Q: What does r2SCAN meta-GGA give for InFeO3 (No. 155) (remark: not the ground state; doubtful: it includes the strain energy of another functional's geometry)?
A: The E_f is -1.66 eV atom⁻¹.